Formula & Space group & Case & Functional & Remark & ΔE_sub [eV] \\
\hline
MgAgAs-type TiPtGe & - & chromium replacing germanium, 1 in every 8 substituted & DFT-PBEsol & - & 3.7 \\
Ga7AlP7As & #8 & antimony replacing phosphorus (site 1 of 7), 1 in every 14 substituted & MACE-MPA-0+D3(BJ) (machine-learned potential) & - & 1.1 \\
MgHgS2 & #8 & copper replacing magnesium (site 2 of 2), 1 in every 8 substituted & r2SCAN+D3(BJ)-ATM & doubtful: it includes the strain energy of another functional's geometry & 3.4 \\
stannite Cu2CdSiTe4 & - & silver replacing copper, 1 in every 8 substituted & AM05 & doubtful: it includes the strain energy of another functional's geometry & 0.1 \\
Ti2CoCu3Al2 & #6 & zinc replacing aluminum (5-fold site), 1 in every 8 substituted & r2SCAN+rVV10+SOC & doubtful: it includes the strain energy of another functional's geometry & 0.6 \\
AlN & P42/mnm & In substituting for Al, 1 in 32 & DFT (LDA) & doubtful: it includes the strain energy of another functional's geometry & 3.5 \\
fergusonite gadolinium orthoniobate & - & bromine replacing oxygen (3-fold site), 1 in every 16 substituted & DFT-HSE06 & doubtful: it includes the strain energy of another functional's geometry & 5.3 \\
MoSTe & P63mc & N substituting for S, 1 in 8 & rev-vdW-DF2 & - & 1.8 \\
Pt3Cu8 & #12 & aluminum replacing platinum (next to 11 Cu and 1 Pt), 1 in every 9 substituted & r2SCAN+rVV10 & doubtful: it includes the strain energy of another functional's geometry & -0.6 \\
Ga3Al4N7 & #8 & germanium replacing gallium (site 1 of 3), 1 in every 6 substituted & vdW-DF2 & doubtful: it includes the strain energy of another functional's geometry & 3.1 \\
AgIBr2 & #12 & mercury replacing silver, 1 in every 8 substituted & PBEsol+D3(BJ) & doubtful: it relaxed to a cell whose proportions differ from the given one's by over 8% & -0.4 \\
Hf4C2SbTe & #187 & molybdenum replacing antimony, 1 in every 4 substituted & PET-OMat-S (machine-learned potential) & - & 2.5 \\